Computed values

When Zr₈Zn₇Cu intermetallic (space group Cmmm, no. 65) (middle impurity pair) is calculated with DFT (r2SCAN), the minimum Cu–Cu separation is 4.689 Å.